Calculated properties

hexagonal wurtzite Al₀.₆₇Sc₀.₃₃N(0001) slab between the Ti-terminated (111) surfaces of two TiN electrodes shorted together, 8 cation planes thick, ordered alloy with zigzag chains of the rarer cation, rock-salt TiN strained to fit the film, abrupt single-domain model, polarized from bottom to top, with one added N atom in the layer of cation plane 4 from the bottom, one per 55 Å², neutral cell / r2SCAN+rVV10 (remark: not checked against measurements; the electrode is strained by up to 5.6%) / formation energy of the added N (relative to N2 at 0 K, uncorrected): 2.46 eV / number of electrons that the defect gives the bottom electrode's own atoms (Bader): -0.18 / number of electrons that the defect gives the top electrode's own atoms (Bader): -0.04 / Bader charge of the added N: -1.35 e